Computed values

Q: What does r²SCAN give for BaMg5Au3 (Cmcm, #63)?
A: The net spin moment is 0.0 μ_B/atom.

Q: What does r²SCAN with the coupling to phonons give for CaPdIn4 (Cmcm, #63)?
A: The γ (r2SCAN, with SOC correction if any) is 6.02 mJ/(mol K²).

Task: estimate the Boltzmann equation in r²SCAN+rVV10 result for Ga4SiSb2Te (I-42m, #121).
Answer: relative coherence contribution to the lattice thermal conductivity at 300 K (BTE, r2SCAN) 0.53 %, κ_lat anisotropy (most conductive over least conductive direction) at T = 300 K in r2SCAN with a dispersion correction 1.17, vdW-corrected r2SCAN phonon thermal conductivity κph in the direction of poorest heat conduction at 300 K 11.93 W m-1 K-1, mode-averaged phonon linewidth normalized by frequency at 300 K in r2SCAN with van der Waals corrections 0.6 % and Tr(κL)/3 at 300 K from DFT (r2SCAN) and the Boltzmann transport equation 13.27 W m-1 K-1

Task: estimate the r²SCAN+rVV10 result for Rh4GaGe3 (R3, #146).
Answer: net spin moment 0.0 μ_B/atom

Task: estimate the r²SCAN result for Y5ZrN6 (C2/m, #12).
Answer: formation enthalpy -2.0 eV atom⁻¹

Task: estimate the r²SCAN result for MoB3 (R-3m).
Answer: net spin moment 0.0 μ_B/atom

Q: What does TASK give for Rb2Li2GeO4 (P-1, #2)?
A: The calculated Eg^dir − Eg (TASK) is 0.09 eV.

Q: What does G0W0 with spin-orbit coupling give for MgZnS2 (Pna2_1, #33)?
A: The calculated band gap is 4.6 eV.

Q: What does HSE give for BiAlTeO6 (P-31c)?
A: The calculated Eg^dir is 4.00 eV.

Task: estimate the r²SCAN+U result for RaMgCrF7 (P2_1/c, #14).
Answer: ρ 5.39 g/cc and energy relative to the most stable decomposition products 8 meV atom⁻¹

Task: estimate the r²SCAN result for Cu2InGaTeS3 (P1, #1).
Answer: largest eigenvalue of κ_lat (r2SCAN, phonon BTE, T = 300 K) 6.08 W m-1 K-1

Q: What does r²SCAN give for Sc3RuB7 (Cmcm, #63)?
A: The formation enthalpy is -0.8 eV atom⁻¹.

Task: estimate the GGA-PBEsol result for the (041) surface of Sc4O (Cmce).
Answer: surface energy σ 1.2 J/m^2

Task: estimate the r²SCAN+rVV10 result for Pd5InSe (P4/mmm).
Answer: shear modulus μ 43 GPa and tensile modulus 118 GPa

Q: What does Boltzmann equation in the hybrid HSE06, with Mn's mass set to 24.3 give for MgMnGe2O6 (C2/c, #15) (temperature: 300, mass of: Mn, mass: 24.3)?
A: The average phonon linewidth-to-frequency ratio at 300 K from the HSE06 Boltzmann transport equation with the mass of one element altered is 1.63 %, the relative coherence contribution to the lattice thermal conductivity at 300 K (BTE, HSE06, mass of one element modified) is 7.46 %, the Γ_4ph/Γ_total of heat-carrying modes (300 K, BTE, HSE06, modified mass for one element) is 5.3 % and the MFP above which phonons carry half of the heat at 300 K (HSE06 Boltzmann transport, mass of one element altered) is 40.7 nm.

Task: estimate the r²SCAN+DMFT at 600 K with a fixed double counting result for MnRhAl2 (I4/mmm, #139) (double counting: fixed, bands: r2scan, kelvin: 600, wavelength: 5000).
Answer: paramagnetic gap from the DMFT optics calculation 0.0 eV, reflectivity at 5000 nm (DMFT) 84 %, α_DMFT(λ = 5000 nm) 27.3 per μm, DMFT optical conductivity integrated up to 0.5 eV, normalized to the band-structure value 55 %, share of incident solar energy absorbed by a flat surface in DMFT 45.5 % and T_vis of a 10 nm metal film from DMFT 29 %